Calculated properties

monoclinic RhCo₃ [P2₁/m, #11]
functional: SevenNet-l3i5 (machine-learned potential)
bulk modulus: 218 GPa

cubic CaSb₂O₆ [Fm3̄m, #225]
functional: SevenNet-0 (machine-learned potential)
bulk modulus: 163 GPa

trigonal CdGeNAs [P3m1, #156]
functional: PET-OMat-S (machine-learned potential)
bulk modulus: 66 GPa

rhombohedral ScIn₃B₃ [R3m, #160]
functional: PET-OMat-S (machine-learned potential)
bulk modulus: 58 GPa

Ti3Hf5C4 [P3m1]
functional: PET-OMat-S (machine-learned potential)
bulk modulus: 136 GPa

orthorhombic TaNbBi₂ [Imm2, #44]
functional: PBEsol
bulk modulus: 125 GPa

orthorhombic PbCaO₂ [Pmma, #51]
functional: revPBE
bulk modulus: 68 GPa

Ti4Al3Ru [Im-3m]
functional: r2SCAN
remark: doubtful: the cell is unstable against strain in DFT
bulk modulus: 138 GPa